When initially bare amorphous Al2O3, after replacing 2.7 O per nm² by 2 Br each (1.11 nm² cell) is calculated with r2SCAN+rVV10 (remark: a rebuilt layer, which a real surface needn't reach; from a provisional projection; one patch of a glass that a learned potential made), the mean ICOHP of the intact Al–O back bonds before modification, for surface Al bonded to 1 Br of the added atoms is -5.80 eV and the final-state average ICOHP of the unbroken back bonds to O of surface Al atoms having 1 added Br neighbors is -5.48 eV.

We ran HSE06 on r2SCAN geometries on rutile GeO2 (P42/mnm) with Cl on 3.12% of the O sites (2.2×10²¹ cm⁻³) (periodic array of neutral dopants, at the undoped r2SCAN lattice, no spin-orbit coupling) (remark: not checked against measurements) and found that its electron–dopant scattering potential (rms matrix element × cell volume) for states 0.90 Å⁻¹ apart and 1.89 eV from the band edge is 59 eV Å³.

We ran r2SCAN+rVV10 on an N atom (in C8H24N4Ta; bonded to 2 C and Ta, and to Ti of the surface; one of 3 alike) of the adsorbed product of the step Ta(NMe2)5 → Ta(NMe2)4* + NMe2* on clean anatase TiO2(101) surface (surface coverage 0.86 nm⁻²) (remark: the product may have lower forms) and found that its smallest bond length d(N–C) is 1.46 angstrom, its max. N-C bond distance is 1.47 angstrom, its r(N-Ta) is 2.32 angstrom, its distance from adsorbate N to the bonded surface Ti atom is 2.14 angstrom and its perpendicular height above the outermost heavy atom of the adsorbate-free substrate is 1.4 angstrom.

We ran harmonic transition-state theory on r2SCAN+rVV10//rev-vdW-DF2 on the dissociation of adsorbed Co(CH2CHCH2)(CO)3 into adsorbed Co(CH2CHCH2)(CO)2 and CO on Si-terminated CoSi2(111) with 6.1 preadsorbed Co atoms per nm² (in-plane cell area 1.49 nm²) (remark: the same calculation in rev-vdW-DF2 missed its lab check on clean surfaces' barriers; the barrier may be far too high, as the path may not begin at the reactant's lowest pose; may include the slab's own magnetism; may be too fast, as any rise to the separated fragments isn't counted) and found that its log10 of the reaction probability per gas-surface collision at 300 °C is 0.0.